Simulation summary

When single Sc atom on freestanding monolayer 1H-MoSe2 with a V_Mo defect is calculated with HSE06+rVV10 on r²SCAN+rVV10 geometries (remark: the same calculation in r2SCAN+rVV10 missed its lab check), the binding strength at the deepest site, measured from the isolated atom (positive if bound) is 10.74 eV and the lowest-energy-site energy with respect to an adatom on the pristine monolayer is -9.13 eV.
When a Cl atom (in Cl2HSi; bonded to Si, and to Ta of the surface; one of 2 alike) of reacted SiHCl3 (split into Cl2HSi (on Ta) and Cl (on Ta)) on distorted, bare (100) slab of cubic TaN (adsorbed at a surface density of 0.65 × 10¹⁴ per cm²) is calculated with RPBE ΔSCF on r²SCAN+rVV10 geometries (remark: not checked against measurements; the thin slab distorts; the surface is metastable, as it has a lower form; the slab is probably too thin, so it may be 0.4 eV off; other products may be lower), the Cl 2p3/2 CLS vs. Si-bonded Cl in gas-phase SiHCl3 (WF of the adsorbate-free surface added) is -3.07 eV.